DFT results

According to HSE06 hybrid DFT, RhYSr2O6 (Fm-3m) has a computed band gap of 0.84 eV. At the HSE06 hybrid DFT level, CuTlF4 (I4/mcm) shows a computed band gap of 0.00 eV. At the HSE06 hybrid DFT level, ordered BaSe0.25S0.75 (Cmmm) shows a computed band gap of 2.99 eV. At the HSE06 hybrid DFT level, Cu3TmBa2O6 (P4/mmm) (remark: 4f levels left out) shows a computed band gap of 2.43 eV. According to HSE06 hybrid DFT, LiTl2ScF6 (Fm-3m) has a computed band gap of 5.52 eV. According to r2SCAN meta-GGA, AuZn8 (I4/mmm) has a computed band gap of 0.00 eV. At the r2SCAN meta-GGA level, Sn4Fe3 (C2/m) shows a computed band gap of 0.00 eV. At the HSE06 hybrid DFT level, YLa3Cs4O8 (R-3m) shows a computed band gap of 3.83 eV. At the HSE06 hybrid DFT level, ZnCePN (R-3m) shows a computed band gap of 1.17 eV. At the GW (G₀W₀@r²SCAN) level, BaSbF7 (P-1) shows a computed band gap of 8.02 eV. At the HSE06 hybrid DFT level, LiCO2Br (Pmmn) shows a computed band gap of 5.64 eV. According to HSE06 hybrid DFT, Al12LaO19 (P6_3mc) has a computed band gap of 0.00 eV.